Simulation summary

[HSE06] CdMn3Ti2O8 (Imm2): computed E_g (direct) = 2.14 eV, ρ_calc = 4.97 g/cm³, E_compound − E_competing phases = 35 meV/atom